Computed values

- Hf on In's site near the interface of amorphous HfO2 on amorphous In3GaZn2O8, 3.1 Å into the amorphous In3GaZn2O8 from interface 1, at a site bonded to 5 O: r2SCAN (remark: one site in one model; shallow levels aren't counted) charge state stable throughout the band gap of amorphous In₃GaZn₂O₈ 1 e